Calculated properties

* β-Si₃N₄(0001) with surface densities of 6.0 nm⁻² for NH₂ and 6.0 nm⁻² for NH, band of the Si-N stretch of NH2 bonded to Si (mixed with the motion of the slab's own bonds; 2 modes per cell) at the reacting site before the step N-H* + HfCp(NMe2)3 → N-Hf(C5H5)(NMe2)2* + HNMe2, lateral cell size 1.5 nm²: r2SCAN+rVV10 ⟨d⟩ of the stretching bonds 1.728 angstrom, Cartesian IFC between the bonded atoms in the bond direction 20.2 eV/Å², relative contribution of the named vibration to the band 69 %
* amorphous SiO₂ with 4.1 OH/nm², band of the symmetric Si-O stretch of O bonded to C and Si (mixed with the skeletal bend at Si bonded to C and three O; one mode per cell) at the reacting site after the step O-H* + SiPh(OMe)3 → O-SiPh(OMe)2* + MeOH, lateral cell size 1.5 nm²: r2SCAN+rVV10 (remark: one small patch, and a learned potential made the glass; the product may have lower forms) ⟨d⟩ of the stretching bonds 1.645 angstrom, Cartesian IFC between the bonded atoms in the bond direction 23.2 eV/Å², relative contribution of the named vibration to the band 38 %